DFT results

Task: estimate the HSE06 hybrid DFT result for a (100) film of Ta3W2Mo (about 8 Å thick (on the ordered crystal's own axes), with Co for the outermost W).
Answer: magnetic moment per atom 0.08 μ_B/atom

Task: estimate the HSEsol result for monoclinic calcium manganese fluoride CaMnF6(100) surface [C2/m, no. 12] (3.9 Å thick).
Answer: magnetic moment per atom 0.38 μ_B/atom

Q: What does DFT (PBEsol) give for the (110) surface of Ir3CoSi2 [Pmc21] (3.5 Å film)?
A: The magnetic moment per atom is 0.36 μ_B/atom.

Task: estimate the r2SCAN+rVV10 result for the (110) surface plane of tetragonal Fe5CoNi4 intermetallic [P4/mmm, no. 123] (7.0 Å thick).
Answer: magnetic moment per atom 1.97 μ_B/atom

Task: estimate the r2SCAN+D3(BJ) result for the (100) surface of Na3VBr6 [C2] (6.7 Å film).
Answer: magnetic moment per atom 0.20 μ_B/atom

Task: estimate the r2SCAN meta-GGA result for tetragonal TiFe2In intermetallic [P4/mmm, no. 123] (remark: doubtful).
Answer: magnetic moment per atom 0.84 μ_B/atom

Q: What does DFT (PBEsol) give for the (101) surface plane of tetragonal Ni5Cu intermetallic [P4/mmm, no. 123] (9.6 Å thick)?
A: The magnetic moment per atom is 0.51 μ_B/atom.

Task: estimate the GAM result for tetragonal potassium praseodymium telluride KPrTe4 [P4/nbm, no. 125].
Answer: magnetic moment per atom 0.37 μ_B/atom

Task: estimate the LAK result for a sheet of CdMn2Br6 [P-31m] (1 layer).
Answer: magnetic moment per atom 1.11 μ_B/atom

Task: estimate the r2SCAN+rVV10 result for orthorhombic WIrCo2 intermetallic [Cmcm, no. 63].
Answer: magnetic moment per atom 0.42 μ_B/atom

Q: What does revTPSS give for trigonal niobium vanadium sulfide NbV2S6 [P-31m, no. 162]?
A: The magnetic moment per atom is 0.26 μ_B/atom.

Q: What does r2SCAN meta-GGA give for a (001) thin film of silver tin manganese telluride AgSnMnTe3 (thickness: approx. 9 Å, indexing: ordered cell, substitution: S for outermost Te)?
A: The magnetic moment per atom is 0.67 μ_B/atom.

Q: What does r2SCAN meta-GGA give for tetragonal calcium iron nickel silicide CaFeNiSi2(100) surface [I-4m2, no. 119] (9.7 Å thick) (remark: doubtful)?
A: The magnetic moment per atom is 0.29 μ_B/atom.

Q: What does r2SCAN meta-GGA give for monoclinic sodium chromium fluoride Na2CrF4(010) surface [P21/c, no. 14] (14.0 Å thick)?
A: The magnetic moment per atom is 0.57 μ_B/atom.

Task: estimate the HISS result for HoSI [Pmmn].
Answer: magnetic moment per atom 1.33 μ_B/atom

Task: estimate the DFT (PBEsol) result for the (110) surface of CoPt2Pd2 [I4/mmm] (7.6 Å film).
Answer: magnetic moment per atom 0.62 μ_B/atom

Task: estimate the rVV10 result for MnCoSe2 [P-4m2] (remark: doubtful).
Answer: magnetic moment per atom 0.37 μ_B/atom

Q: What does HSE06 hybrid DFT give for orthorhombic lanthanum gadolinium aluminum fluoride LaGd2Al3F18 [Immm, no. 71]?
A: The magnetic moment per atom is 0.58 μ_B/atom.

Q: What does HSEsol give for perovskite CaRuO3?
A: The magnetic moment per atom is 0.40 μ_B/atom.

Task: estimate the rVV10 result for a nanosheet of monoclinic HfVS2Se2 [Pm, no. 6] (layer count 2).
Answer: magnetic moment per atom 0.18 μ_B/atom

Q: What does HSE06 hybrid DFT give for the (11-20) surface plane of hexagonal Co3Ni2Ag intermetallic [P-6m2, no. 187] (6.4 Å thick) (remark: doubtful: the cells may be in different spin or electronic states, so their differences needn't come from the stated change)?
A: The magnetic moment per atom is 1.31 μ_B/atom.

Q: What does DFT (PBEsol) give for monoclinic Ni6Co5Pt intermetallic [Pm, no. 6]?
A: The magnetic moment per atom is 1.04 μ_B/atom.

Q: What does HSE12s give for orthorhombic niobium iron boride NbFe4B2(100) surface [Cmmm, no. 65] (8.4 Å thick)?
A: The magnetic moment per atom is 1.72 μ_B/atom.

Q: What does HISS give for orthorhombic scandium indium manganese selenide ScInMnSe3(110) surface [Cmcm, no. 63] (3.7 Å thick) (remark: not the ground state)?
A: The magnetic moment per atom is 0.83 μ_B/atom.